DFT results

DFT-LDA predicts that a two-dimensional (2D) nanosheet of scandium(III) chloride (space group R-3) (layer number N = 1) has an electron effective mass of 2.07 mₑ.

DFT-LDA gives InGa3P3As (space group P1) an electron effective mass of 0.06 mₑ.

DFT (PBE) predicts that HfGeSi2O8 (space group Pmmm) has an electron effective mass of 0.41 mₑ.

r2SCAN meta-GGA predicts that Al7InGa2As4Sb6 (space group Pm) has an electron effective mass of 0.10 mₑ.